Computed values

Crystal	Symmetry	System	Theory	Remark	Result
rhombohedral RbCuF6	#166	-	PET-MAD-S 1.6 (machine-learned potential)	-	mean atomic volume 15.1 Å^3/atom
cubic CsGaCl3	#221	initial space group: Pm-3m	r2SCAN	-	unit-cell parameter a 5.145 Å; theoretical density 3.766 g/cc; average distance from each atom to its closest neighbor 2.786 Å; shortest distance between gallium and a neighbouring atom 2.573 Å
RhAlCu2	Pmm2	-1% biaxial strain in the (001) plane	PBEsol	-	calculated electronic band gap 0.00 eV
In2Al3P2Sb3	R3m	-	PET-MAD-S 1.6 (machine-learned potential)	-	heat of formation -0.30 eV/atom
orthorhombic CaCuO2	#59	-	PBEsol	-	magnetic moment per atom 0.25 Bohr magnetons per atom
triclinic C8H9ClN2O3	#2	-	rVV10	-	mean atomic volume 10.1 Å^3/atom
GaAl4As2Sb3	I-4m2	-1.5% biaxial strain in the (001) plane	AK13	-	me* 0.27 mₑ
orthorhombic In3Al3PSb5	#25	-	LDA	-	calculated electronic band gap 0.00 eV
orthorhombic CsY2F7	#65	-	HSE06	-	mean atomic volume 17.9 Å^3/atom
tetragonal Sn4HgSeTe4	#107	-	PBEsol	-	average DOS within approximately ±0.2 eV of the Fermi level 0.293 states/eV per atom
cubic NiTaF6	#225	-	r2SCAN	-	average DOS within approximately ±0.2 eV of the Fermi level 1.487 states/eV per atom; near-EF spin polarization 29.68 %; maximum atom-resolved spin moment 1.439 μ_B
tetragonal CaCoNiGe2	#119	-2% biaxial strain parallel to (001)	r2SCAN	-	average DOS within approximately ±0.2 eV of the Fermi level 0.439 states/eV per atom; near-EF spin polarization 21.67 %; maximum atom-resolved spin moment 0.972 μ_B; E_strain 6.815 meV atom⁻¹; average in-plane stress (tensile positive) -3.363 GPa
monoclinic Pt2PdTeSe5	#8	-	WC	-	calculated electronic band gap 0.00 eV
monoclinic Ti4CoS8	#12	-	PBEsol	-	heat of formation -1.34 eV/atom
hexagonal LaSH	#187	-	r2SCAN	-	elastic stiffness coefficient c13 32.18 GPa; elastic stiffness coefficient c33 169.7 GPa; elastic stiffness coefficient c44 43.57 GPa; ν (Hill average) 0.234; longitudinal wave velocity of the polycrystalline aggregate 5.444 km/s; S-wave velocity of the polycrystalline material 3.207 km/s
Mn5RuFe4	P4/mmm	-	SevenNet-l3i5 (machine-learned potential)	doubtful: it relaxed to a cell whose proportions differ from the given one's by over 8%	heat of formation 0.05 eV/atom
trigonal KNiGaF6	#149	-	r2SCAN	-	strong optical absorption onset E_onset at 10 μm⁻¹ 6.284 eV; reflectivity at 589 nm 3.130 %; RI at 589 nm 1.430; optical constant k at λ = 589 nm 0.000; RI at 193 nm 1.675
Hf3WO8	P-4m2	-	r2SCAN	-	heat of formation -3.27 eV/atom
NaAlGeSe4	I-4	-	r2SCAN	-	mean atomic volume 27.1 Å^3/atom
tetragonal LaCoGa6	#123	-	BEEF-vdW	-	bulk modulus B0 76 GPa
tetragonal AgBiTe2	#123	-	HSE06	-	average DOS within approximately ±0.4 eV of the Fermi level 0.309 states/eV per atom
monoclinic SnS2O8	#12	at 2 GPa	GW (G0W0@HSE06)	-	calculated electronic band gap 6.44 eV
Ba2LaSbO6	R-3	-1% biaxial strain in the (0001) plane	PBEsol	-	mean atomic volume 15.8 Å^3/atom
Ni2SbAsO8	Imm2	-	mBEEF	-	magnetic moment per atom 0.17 Bohr magnetons per atom